Simulation summary

1. diamond-cubic Ge, hydrogen interstitial neighboring substitutional tin, at the measured lattice, charge 0, spin 1/2, about C3v symmetry, nucleus: Ge with 4 Ge at 2.45 to 2.46 Å, 9.14 Å from the atom with the most spin, mean of 3 alike: PBEsol on HSE06 geometries (remark: this charge is never the stable one; not a gapped ground state in this method; sensitive to the k-mesh; the isotropic part lacks core polarization) isotropic component of the germanium-73 hyperfine tensor -1.13 MHz, uniaxial part (A∥ − A_iso)/2 of the Ge-73 hyperfine tensor -0.05 MHz
2. 2H-AlN, zirconium atom occupying an aluminum lattice site neighboring a germanium atom occupying an aluminum lattice site, charge -1, spin 1/2, about Cs symmetry, nucleus: Ge with 3 N at 1.98 to 2.00 Å and 1 Zr at 2.60 Å, part of the defect, 2.6 Å from the atom with the most spin: HSE06 hybrid DFT (remark: the isotropic part lacks core polarization) isotropic component of the germanium-73 hyperfine tensor 68.2 MHz, uniaxial part (A∥ − A_iso)/2 of the Ge-73 hyperfine tensor -3.94 MHz
3. zinc-blende SiGe, iridium atom occupying a silicon lattice site, an ordered alloy, charge 0, spin 1/2, about C3v symmetry, nucleus: Ge with 1 Ir at 2.39 Å and 3 Si at 2.39 Å, 2.39 Å from the atom with the most spin: DD-PBE0 on HSE06 geometries (remark: rough, as it's sensitive to the k-mesh; the isotropic part lacks core polarization) isotropic component of the germanium-73 hyperfine tensor -21.6 MHz, uniaxial part (A∥ − A_iso)/2 of the Ge-73 hyperfine tensor -7.52 MHz
4. corundum (Al₂O₃), hafnium atom occupying an aluminum lattice site neighboring a germanium atom occupying an aluminum lattice site, charge +1, spin 1/2, about C3 symmetry, nucleus: Ge with 3 O at 1.83 Å, part of the defect and with the most spin: HSE06 hybrid DFT (remark: this charge is never the stable one; the isotropic part lacks core polarization) isotropic component of the germanium-73 hyperfine tensor -1096 MHz, uniaxial part (A∥ − A_iso)/2 of the Ge-73 hyperfine tensor -13.0 MHz
5. monoclinic ZrO₂ in P2₁/c, No. 14, silicon atom occupying a zirconium lattice site neighboring a germanium atom occupying a zirconium lattice site, charge -1, spin 1/2, about C1 symmetry, nucleus: Ge with 3 O at 1.82 to 1.87 Å, part of the defect and with the most spin: r2SCAN on HSE06 geometries (remark: this charge is never the stable one; the isotropic part lacks core polarization) isotropic component of the germanium-73 hyperfine tensor -966 MHz, uniaxial part (A∥ − A_iso)/2 of the Ge-73 hyperfine tensor -15.1 MHz
6. α-quartz GeO₂, oxygen–germanium divacancy, charge +1, spin 1/2, about C1 symmetry, nucleus: Ge with 4 O at 1.74 to 1.77 Å, 1.77 Å from the atom with the most spin: HSE06 hybrid DFT (remark: the isotropic part lacks core polarization) isotropic component of the germanium-73 hyperfine tensor 26.9 MHz, uniaxial part (A∥ − A_iso)/2 of the Ge-73 hyperfine tensor -0.63 MHz
7. hexagonal La₂O₃, oxygen self-interstitial neighboring a germanium atom occupying a lanthanum lattice site, charge +2, spin 1/2, about C1 symmetry, nucleus: Ge with 4 O at 1.76 to 1.81 Å, part of the defect, 2.79 Å from the atom with the most spin: PBEsol on HSE06 geometries (remark: the isotropic part lacks core polarization) isotropic component of the germanium-73 hyperfine tensor 1.38 MHz, uniaxial part (A∥ − A_iso)/2 of the Ge-73 hyperfine tensor -0.04 MHz
8. beta-Ga₂O₃ in C2/m, No. 12, nitrogen atom occupying an oxygen lattice site neighboring a germanium atom occupying a gallium lattice site, charge +1, spin 1/2, on the Ga site with 4 O at a mean 1.84 Å and the O site with 3 Ga at a mean 1.87 Å, about C1 symmetry, nucleus: Ge with 3 O at 1.76 to 1.77 Å and 1 N at 1.83 Å, part of the defect, 1.83 Å from the atom with the most spin: DD-PBE0 on HSE06 geometries (remark: the isotropic part lacks core polarization) isotropic component of the germanium-73 hyperfine tensor 20.8 MHz, uniaxial part (A∥ − A_iso)/2 of the Ge-73 hyperfine tensor 0.54 MHz
9. cubic Y₂O₃ in Ia3̄, No. 206, germanium atom occupying an yttrium lattice site, charge 0, spin 1/2, on the Y site with 6 O at a mean 2.28 Å, about C3 symmetry, nucleus: Ge with 3 O at 1.89 Å, part of the defect and with the most spin: r2SCAN on HSE06 geometries (remark: this charge is never the stable one; the isotropic part lacks core polarization) isotropic component of the germanium-73 hyperfine tensor -916 MHz, uniaxial part (A∥ − A_iso)/2 of the Ge-73 hyperfine tensor -14.1 MHz